{"formula": "adsorbed cyclo[C(C(C)(CH3))CHCHC(CH2)CHCH] on the Ru(0001) surface", "xc": "optB88-vdW//rev-vdW-DF2", "remark": "the same calculation in rev-vdW-DF2 missed its lab check", "formation energy (against CH4(g) and H2(g)) [eV]": 7.32}
{"formula": "SiH on Mo(110) with 10.7 preadsorbed F atoms per nm²", "case": "in-plane cell area 1.12 nm²", "xc": "optB88-vdW//rev-vdW-DF2", "remark": "the same calculation in rev-vdW-DF2 missed its lab check on clean surfaces; the layer rearranges into a higher form than its reference, and a lower one may exist; the layer has a lower arrangement that the search missed", "formation energy (against SiH4(g) and H2(g)) [eV]": -0.99, "change in adsorption energy from the clean surface (positive if weaker) [eV]": 0.40}
{"formula": "COOH on the mixed aluminum/rhodium-terminated RhAl (110) surface", "xc": "RPBE//rev-vdW-DF2", "remark": "the same calculation in rev-vdW-DF2 missed its lab check", "formation energy (against H2O(g), CH4(g) and H2(g)) [eV]": 1.86}
{"formula": "SiH2OC(CF3)(CHC(CF3)(O)) on the (211) surface of rhodium", "xc": "r2SCAN+rVV10//rev-vdW-DF2", "remark": "the same calculation in rev-vdW-DF2 missed its lab check; some starts fell apart, so it may be short-lived; the slab's lower magnetic state isn't used", "formation energy (against H2O(g), CH4(g), SiH4(g), HF(g) and H2(g)) [eV]": 6.08}
{"formula": "Al(N(CH3)2)3Cl adsorbed on Al-terminated θ-CuAl2(001)", "xc": "optB88-vdW//rev-vdW-DF2", "remark": "the same calculation in rev-vdW-DF2 missed its lab check", "formation energy (against Al(s), CH4(g), NH3(g), HCl(g) and H2(g)) [eV]": -0.22}
{"formula": "MoCl2 on tetragonal MoSi2(112) with Si termination", "xc": "rev-vdW-DF2", "remark": "this method missed its lab check", "formation energy (against Mo(s), HCl(g) and H2(g)) [eV]": -2.74}
{"formula": "CHCHCH/Cu(111)", "xc": "r2SCAN+rVV10//rev-vdW-DF2", "remark": "the same calculation in rev-vdW-DF2 missed its lab check", "formation energy (against CH4(g) and H2(g)) [eV]": 4.55}
{"formula": "CHC adsorbed on Al-terminated Al3Ta(110)", "xc": "rev-vdW-DF2", "remark": "this method missed its lab check", "formation energy (against CH4(g) and H2(g)) [eV]": 3.26}
{"formula": "N on O's site in amorphous In-Ga-Zn oxide (In:Ga:Zn = 1:4:1)", "case": "at an O site originally bonded to Ga at 1.81 Å, Ga at 1.91 Å, In at 2.12 Å, Fermi level at the conduction band minimum, against ½N2 and ½O2", "xc": "HSE06 (relaxed in HSE06)", "remark": "a learned potential made the glass; not checked against measurements, and a related check on crystals missed; one site in one model", "formation energy (charge +1) [eV]": 5.62, "formation energy (charge 0) [eV]": 4.65, "formation energy (charge -1) [eV]": 3.43}
{"formula": "N on O's site in amorphous In-Ga oxide (In:Ga = 1:1)", "case": "at an O site originally bonded to Ga at 1.82 Å, Ga at 2.01 Å, In at 2.16 Å, In at 2.20 Å, Fermi level at the conduction band minimum, against ½N2 and ½O2", "xc": "DFT-HSE06", "remark": "a learned potential made the glass; not checked against measurements, and a related check on crystals missed; one site in one model; includes a lasting rearrangement of the glass", "formation energy (charge -1) [eV]": 4.08}
{"formula": "Cl occupying the oxygen site in underdense a-InGaZnO4 (ρ = 5.24 g cm⁻³)", "case": "O site with bonds to Ga (1.84, 1.84 Å) and Zn (2.04 Å) before defect formation, εF at the CBM, μ = ½E(Cl2) and ½E(O2)", "xc": "DFT-HSE06", "remark": "a learned potential made the glass; not checked against measurements; one site in one model", "formation energy (charge +1) [eV]": 1.92, "formation energy (charge -1) [eV]": 3.39}
{"formula": "Ru(CH3NC(CH3)NCH2)(Me-amd) adsorbed on Ru/Si-terminated CsCl-type RuSi(110)", "case": "Me-amd: N,N'-dimethylacetamidinate", "xc": "optB88-vdW//rev-vdW-DF2", "remark": "the same calculation in rev-vdW-DF2 missed its lab check", "formation energy (against Ru(s), CH4(g), NH3(g) and H2(g)) [eV]": 7.79}
{"formula": "an O vacancy near the interface of Al2O3 on As-terminated In0.5Ga0.5As(001)", "case": "3.6 Å into the amorphous Al2O3 from interface 1, the upper As-terminated (001) face of In0.5Ga0.5As against Al2O3, at a site bonded to 3 Al, Fermi level at the VBM of In0.5Ga0.5As, against O2 molecules", "xc": "DFT-r2SCAN", "remark": "one site in one model; not checked against measurements", "formation energy (charge 0) [eV]": 6.87}
{"formula": "SiClN(CH3)2 on the Si-terminated (111) surface of C54-phase TiSi2", "xc": "optB88-vdW//rev-vdW-DF2", "remark": "the same calculation in rev-vdW-DF2 missed its lab check", "formation energy (against CH4(g), NH3(g), SiH4(g), HCl(g) and H2(g)) [eV]": -0.20}
{"formula": "SiH2F on the mixed nickel/silicon-terminated NiSi (111) surface", "xc": "RPBE//rev-vdW-DF2", "remark": "the same calculation in rev-vdW-DF2 missed its lab check", "formation energy (against HF(g), SiH4(g) and H2(g)) [eV]": -1.48}
{"formula": "Al(N(CH3)3) adsorbed on Ir(111)", "xc": "r2SCAN+rVV10//rev-vdW-DF2", "remark": "the same calculation in rev-vdW-DF2 missed its lab check", "formation energy (against Al(s), CH4(g), NH3(g) and H2(g)) [eV]": -0.50}
{"formula": "H_i defect in amorphous In-Ga-Zn oxide, cation ratio In:Ga:Zn = 5:1:6", "case": "mean over 8 sites with 1 In + 1 Zn around the site, Fermi level at the conduction band minimum, against ½H2", "xc": "DFT-HSE06", "remark": "a learned potential made the glass; not checked against measurements", "formation energy (charge -1, counting only the hydride at -1) [eV]": 1.38}
{"formula": "Me-amd adsorbed on Al/Ni-terminated NiAl(110) precovered with 5.3 Al(CH3) per nm²", "case": "0.94 nm² cell, Me-amd: N,N'-dimethylacetamidinate", "xc": "rev-vdW-DF2", "remark": "this method missed its lab check on clean surfaces; an adsorbed state may be short-lived", "formation energy (against CH4(g), NH3(g) and H2(g)) [eV]": 4.18, "change in adsorption energy from the clean surface (positive if weaker) [eV]": 1.00}
{"formula": "TiBr* on Si-terminated TiSi(210) (cell axes b < c < a)", "xc": "rev-vdW-DF2", "remark": "this method missed its lab check", "formation energy (against Ti(s), HBr(g) and H2(g)) [eV]": -1.47}
{"formula": "Al(N(CH3)2)F on the Al/Co-terminated CoAl(110) surface", "xc": "r2SCAN+rVV10//rev-vdW-DF2", "remark": "the same calculation in rev-vdW-DF2 missed its lab check; the slab's lower magnetic state isn't used", "formation energy (against Al(s), CH4(g), NH3(g), HF(g) and H2(g)) [eV]": -1.60}
{"formula": "C vacancy near the SiO2-covered polar faces of 4H-SiC", "case": "1.3 Å into the 4H-SiC from interface 1, the Si face, (0001), of 4H-SiC against SiO2, at a site bonded to 4 Si, Fermi level at the VBM of 4H-SiC, against graphite", "xc": "HISS", "remark": "one site in one model; the defect moves or rebonds away from this site; not checked against measurements", "formation energy (charge +2) [eV]": 1.24, "formation energy (charge +1) [eV]": 3.01}
{"formula": "N_O defect in a-In-Ga-Zn-O with a cation ratio of In:Ga:Zn = 2:1:2", "case": "O site with bonds to Ga (1.78, 1.91 Å) and In (2.15 Å) before defect formation, εF at the CBM, μ = ½E(N2) and ½E(O2)", "xc": "DD-PBE0", "remark": "a learned potential made the glass; not checked against measurements, and a related check on crystals missed; a single hole may be bound too weakly; one site in one model", "formation energy (charge 0) [eV]": 4.88}
{"formula": "cyclo[C(CH)CCHCHCH]* on Si-terminated IrSi(011) (lattice axes b < a < c)", "xc": "rev-vdW-DF2", "remark": "this method missed its lab check", "formation energy (against CH4(g) and H2(g)) [eV]": 6.82}
{"formula": "a-Ga2O3 with interstitial O", "case": "at a site where it rests at charge 0 as a peroxide ion, with O bonded to Ga at 2.14 Å, Ga at 2.16 Å, and O bonded to Ga at 1.84 Å, Fermi level at the conduction band minimum, against ½O2", "xc": "DD-PBE0", "remark": "a learned potential made the glass; not checked against measurements, and a related check on crystals missed; one site in one model", "formation energy (charge 0) [eV]": 0.53, "formation energy (charge -2) [eV]": -4.00}
{"formula": "N on O's site in amorphous In-Ga oxide (In:Ga = 1:2)", "case": "at an O site originally bonded to Ga at 1.78 Å, In at 2.05 Å, In at 2.12 Å, Fermi level at the conduction band minimum, against ½N2 and ½O2", "xc": "HISS", "remark": "a learned potential made the glass; not checked against measurements, and a related check on crystals missed; a single hole may be bound too weakly; one site in one model", "formation energy (charge 0) [eV]": 4.74}
{"formula": "amorphous Ti38B25N37 with one titanium atom removed", "case": "averaged over sites", "xc": "PBEsol on r2SCAN geometries", "remark": "not checked against measurements; a learned potential made the glass; sites were chosen for an easy hop of the host's atom", "formation energy (against bulk Ti) [eV]": 3.56}
{"formula": "interstitial O in amorphous In2O3", "case": "at a site where it rests at charge 0 as a peroxide ion, with O bonded to In at 2.21 Å, In at 2.45 Å, In at 2.57 Å, and O bonded to In at 2.18 Å, In at 2.23 Å, Fermi level at the conduction band minimum, against ½O2", "xc": "DFT-r2SCAN", "remark": "a learned potential made the glass; not checked against measurements, and a related check on crystals missed; one site in one model", "formation energy (charge 0) [eV]": 0.12, "formation energy (charge -2) [eV]": -0.65}
{"formula": "COOH adsorbed on the Al-terminated RuAl(100) surface", "xc": "rev-vdW-DF2", "remark": "this method missed its lab check", "formation energy (against H2O(g), CH4(g) and H2(g)) [eV]": 0.82}
{"formula": "SiH3 adsorbed on the Si-terminated Mo5Si3(110) surface", "xc": "r2SCAN+rVV10//rev-vdW-DF2", "remark": "the same calculation in rev-vdW-DF2 missed its lab check", "formation energy (against SiH4(g) and H2(g)) [eV]": -1.38}
{"formula": "SiH2OCH3 adsorbed on the Si-terminated NbSi2(10-12) surface", "xc": "optB88-vdW//rev-vdW-DF2", "remark": "the same calculation in rev-vdW-DF2 missed its lab check; the surface itself rearranges", "formation energy (against CH4(g), H2O(g), SiH4(g) and H2(g)) [eV]": -0.85}
{"formula": "CH3CH2CHC adsorbed on Si-terminated ZrSi2(021) (axes c < a < b)", "xc": "rev-vdW-DF2", "remark": "this method missed its lab check", "formation energy (against CH4(g) and H2(g)) [eV]": 3.16}
{"formula": "AlCpCl adsorbed on Al/Sc-terminated Al3Sc(111)", "xc": "optB88-vdW//rev-vdW-DF2", "remark": "the same calculation in rev-vdW-DF2 missed its lab check; some starts fell apart, so it may be short-lived", "formation energy (against Al(s), CH4(g), HCl(g) and H2(g)) [eV]": 3.11}